Compound, Space group, System, Functional, Remark, Result
w-AlN:Y with Y at 8.33% of cation sites, -, "(0001) film, equibiaxial strain -1%, one SQS realization (Al44Y4N48), single polarization domain", LDA, not checked against measurements, "e33 1.66 C/m2; e31 -0.77 C/m2; e15 -0.46 C/m2; thin-film piezoelectric stress constant e31,f (clamped) -1.39 C/m2"
germanium (Ge), "Fd-3m, #227", "1/2[1-10](111) slip, shuffle set, ε_xx = ε_yy = −2% with x and y in the slip plane", r2SCAN, not checked against measurements, "unstable stacking-fault energy, relaxed only along the normal 1429 mJ/m²; fractional slip displacement at the energy maximum, relaxed only along the plane normal 0.5; ideal shear strength (atoms relaxed only normal to the slip plane) 12.02 GPa"
high-temperature V3O5, C2/c, -, rev-vdW-DF2, not checked against measurements; open d shells are described poorly without a U, "harmonic-phonon reaction free energy for formation from solid V and O2 gas (200 °C, 1 bar) -2.182 eV/atom; harmonic-phonon reaction free energy for formation from solid V and O2 gas (300 °C, 1 bar) -2.123 eV/atom; harmonic-phonon reaction free energy for formation from solid V and O2 gas (400 °C, 1 bar) -2.064 eV/atom"
sp²-bonded amorphous BN, -, "reaction B-N + NH3 → B-NH2 + H-N of one molecule with one B-N bond, pre-reaction complex at one 1.48 Å bond chosen for its low TS energy, attacked B coordinated by 3 N, leaving N by 3 B at 102° and 143° to that bond", r²SCAN+rVV10, the glass is a bond-switching model, B–N distance for the scissile bond (attacked to departing atom) 1.59 Å; B(attacked)–N(molecule) distance 1.62 Å; distance between the N of the molecule and the transferred H 1.02 Å; distance d(N–H) between the leaving and transferred atoms 2.75 Å
"fluorinated alpha-Al2O3(0001), 10.2 F/nm²", -, "reaction Al* + 3 F* + Sn(acac)2(g) → Al vacancy + AlF2(acac)(g) + SnF(acac)(g) at a top Al atom (originally bonded to 3 F and 3 O), surface: rebuilt, cell area: 1.37 nm²", r²SCAN+rVV10, "this method missed its lab check on which materials etch; the starting site has a lower form; the surface has many rebuilt forms, and lower ones may exist", "overall reaction energy, normalized per atom removed 3.30 eV"
reaction SiOH* → OH* + Si* on Ru/Si-terminated CsCl-type RuSi(110), -, -, r²SCAN+rVV10//rev-vdW-DF2, the same calculation in rev-vdW-DF2 missed its lab check; no saddle was found on the path, "maximum energy along the proposed reaction path, relative to the adsorbed reactant 1.42 eV"
PbCdCa, "P-62m, #189", crystal structure from r2SCAN, HSE06 + Boltzmann transport with a constant relaxation time, the same calculation in r2SCAN missed its lab check on Hall coefficients for a constant mean free path; a component's sign depends on the scattering that is assumed, "295 K ordinary Hall coeff. (low field, B along a, − for electrons, + for holes) -9.24 ×10⁻¹⁰ m³/C; ordinary Hall coefficient R_0 in the low-field limit (T = 295 K, H ∥ c, negative for electrons) 0.228 ×10⁻¹⁰ m³/C; ordinary Hall coefficient R_0 in the weak-field limit at 295 K, averaged over directions (negative for electron-like carriers) -6.09 ×10⁻¹⁰ m³/C"
aqueous etch step in which water breaks the Ge-H bond of SiGe (modeled as the cluster GeH(SiH3)F-H), -, "+3 explicit H2O, pure H2O, associative", r²SCAN-D4/SMD//B3LYP-D4, this method missed its lab check; ωB97M-V's barriers for Ge and SiGe are far above those from measured etch rates, ΔG‡ at 25 °C (maximum rise in G from the reactants or any prior minimum) 110.9 kJ/mol; log10 of the Eyring rate constant per bond (s⁻¹) in pure water at 25 °C -6.6
Si52N56H16 supercell representing Si-rich amorphous SiN:H with 13 at% H, -, "reaction Si-Si + HF → Si-F + H-Si of one molecule with one Si-Si bond, at one 2.56 Å bond picked for a low transition state, with the attacked Si bonded to 1 H, 2 N and 1 Si, and the leaving Si to 1 N and 3 Si at angles of 89°, 118° and 126° to the bond", PBE0-D3(BJ) on r²SCAN+rVV10 geometries, the same calculation in r2SCAN+rVV10 missed its lab check on reaction energies; the glass is a bond-switching model, E(product) − E(empty glass) − E(free molecule) -1.04 eV
"hydroxylated α-cristobalite SiO2(101) (single silanols, 4.9 OH/nm²)", -, "C atom (in C7H19HfN2O; bonded to 3 H and C; one of 2 alike) of the adsorbed product of the step O-Hf(NEtMe)3* + MeOH → O-Hf(NEtMe)2(OMe)* + HNEtMe (earlier: Hf(NEtMe)4 binds at O-H and loses NEtMe as HNEtMe), coverage 0.61 × 10¹⁴ cm⁻²", r²SCAN+rVV10, the product may have lower forms, length of the C–H bond 1.09 Å; bonded C–C distance 1.53 Å; z coordinate relative to the highest non-hydrogen atom of the slab without adsorbate 1.7 Å
an adlayer of SiH3 on Ni-terminated δ-Ni2Si(100) (axes b < a < c), -, 1.05 nm² cell, r²SCAN+rVV10//rev-vdW-DF2, not checked against measurements, "integral formation energy per adsorbate at 7.6 nm⁻², SiH4(g)/H2(g) references -0.94 eV"
Si–Ge bond oxidation by peracetic acid in water (SiH2F–GeH3 cluster model of SiGe), -, "3 additional explicit water molecules, 1 M etchant, stepwise oxidation", LC-ωPBE-D3(BJ)/SMD//B3LYP-D4, "this method missed its lab check; in ωB97M-V/SMD it lies below a neighboring minimum, so is no barrier from that side", G(TS1) − G(separated reactants) for Si–O bond formation with H transfer at 25 °C 33.4 kJ/mol
"GaN(0001), with NH2 on three in four of the top Ga atoms and NH3 on the rest", -, "band of the N-H stretch of hydrogen-bonded NH3 bonded to Ga (the 2nd highest in wavenumber of 3 such; 3 modes per cell), 1.0 nm² cell", r²SCAN+rVV10, the slab has an unscreened polarization field; rough for a hydrogen-bonded group, ν_anh (Morse estimate) 2918 1/cm
BF adsorbed on Mo(110) precovered with 23.2 B per nm², -, 1.12 nm² cell, rev-vdW-DF2, -, Bader charge on the adsorbate (net) 0.34 e; adsorption-induced work function shift Δφ 0.06 eV; highest-frequency harmonic mode of the adsorbate 1138 1/cm
clean TiN(100), -, "Cl atom (bonded to Si, and to Ti of the surface; Cl-Si 2.24 Å, Cl-surface Ti 2.62 Å; one of 2 alike) of intact adsorbed Si2Cl6, coverage 0.86 × 10¹⁴ cm⁻²", r²SCAN ΔSCF on r²SCAN+rVV10 geometries, "not checked against measurements; partly dissociated, with a bond stretched by over 18%", "ΔE_B(Cl 2p3/2) relative to Si-bonded Cl in Si2Cl6 gas with the surface's pre-adsorption work function added -4.32 eV; initial-state Cl 2p3/2 chemical shift referenced to Si-bonded Cl in the free Si2Cl6 molecule, after adding the surface's pre-adsorption work function -1.93 eV; final-state relaxation contribution to the Cl 2p3/2 chemical shift from chlorine bonded to silicon in the free Si2Cl6 molecule, vacuum-referenced by adding the adsorbate-free surface's work function -2.39 eV"
gaseous SnCl3(OSiMe3), -, name: trichloro(trimethylsiloxo)tin, r²SCAN-D4//ωB97X-D3(BJ), not checked against measurements, first vertical ionization energy 9.79 eV; adiabatic IE 9.06 eV; electron affinity at the fixed neutral geometry 0.98 eV; adiabatic electron affinity 2.42 eV; vertical detachment energy (VDE) of the anion 3.59 eV